DFT results

LAK ΔSCF on r2SCAN geometries predicts that a Ga atom (with a share of the trapped electrons; neighbours O at 1.87, 1.88 and 1.95 Å; nearest metal Zn at 2.39 Å; 1.68 Å from the defect) at an O vacancy (charge 0; the missing O was bonded to 2 Ga and 1 Zn; nearest metals Ga at 1.7 Å, Zn at 1.9 Å, Ga at 2.9 Å, Ga at 3.0 Å and Ga at 3.6 Å) in amorphous GaZnO_x (Ga/Zn = 1/1) (remark: not checked against measurements; a learned potential made the glass; includes a lasting rearrangement of the glass) has a Ga 2p XPS binding energy shift vs. the mean over Ga atoms in the defect-free film of -0.41 eV.
HSE06 ΔSCF on r2SCAN+rVV10 geometries predicts that a surface Ga atom (bonded to 4 N, and to Al of the adsorbate; 1.1 Å below the adsorbate-free surface's top heavy atom) beside reacted AlMe3 (split into CH3Al (on Ga and N) and 2 × CH3 (on Ga)) on clean GaN(101̄0) (coverage 1.01 per nm²) (remark: its lab check passed, but had no case like this; its calibration, in a metal, may not carry over; other products may be lower) has a Ga 2p3/2 core-level binding energy (CLBE, from the surface's pre-adsorption vacuum level, aligned to one measured peak) of 1121.74 eV.
LC-ωPBE-D3(BJ)/SMD//B3LYP-D4 gives Mo-O cleavage by aqueous HO₂⁻ (O-O bond preserved) in a MoO₂(OH)-OMoO₂OH cluster representing MoO₃ (3 further explicit waters, etchant at 1 mol/L, a path on which the metal first binds the new group) (remark: this method missed its lab check; the metal has fewer neighbors than in many solids, so may react far more easily than its film; the metal may hold too few waters; ωB97M-V's barriers on metals are below measured ones; forms with a further bridge, which can be much lower, were left out) an overall free-energy barrier ΔG‡ (25 °C, largest climb from the reactants or any earlier minimum) of 55.5 kJ mol⁻¹ and a log10 of the per-bond transition state theory rate in s⁻¹ at 25 °C in 1 M etchant of 3.1.
PBEsol on r2SCAN geometries predicts that W interstitial in a-HfAl₂O₅ (charge +3, Fermi level at mid-gap, mean over cells' lowest sites) (remark: not checked against measurements; a learned potential made the glass) has an E_sol (ref. bulk W) of 2.57 eV and a solution energy relative to a free tungsten atom of -6.58 eV.
HSE06 hybrid DFT gives O vacancy with added H near the amorphous Hf₀.₅Zr₀.₅O₂/amorphous SiO₂ interface (0.3 Å into the amorphous Hf0.5Zr0.5O2 from interface 1) (remark: one site in one model; includes a wider rearrangement of the stack; its depth differs with its charge; not checked against measurements) an E_bind (> 0 if bound) relative to interstitial H 4.0 Å into amorphous SiO₂, EF at CBM (a-Hf₀.₅Zr₀.₅O₂) of 1.73 eV.
DD-PBE0 on HSE06 geometries predicts that a substitutional bismuth impurity at the hafnium site in m-HfO₂ (charge 0, spin 1/2, about C1 symmetry, nucleus: O with 3 Hf at 2.11 to 2.24 Å and 1 Bi at 2.33 Å, 2.33 Å from the atom with the most spin) (remark: this charge is never the stable one) has a ¹⁷O Fermi contact term of -30.0 MHz, a ¹⁷O anisotropic hfi parameter (A∥ − a)/2 of -10.7 MHz, an e²qQ/h for ¹⁷O of -1.95 MHz and a spin density integrated over the atom's Voronoi cell of 0.067 electrons.
r2SCAN + Kubo-Greenwood on PBEsol geometries gives Ru₅₀Mo₅₀ (amorphous) (melt-quenched, atoms at rest) (remark: this method missed its lab check on glasses; a learned potential made the glass) a residual resistivity ρ0 of 106 μΩ·cm.
RPBE on rescaled r2SCAN geometries predicts that the Zn-H pair (Zn on Cu's site and interstitial H) in Cu (space group Fm-3m) (108-site supercell) (remark: not checked against measurements) has a binding energy of the lowest-energy configuration found (positive = attractive) of 0.005 eV.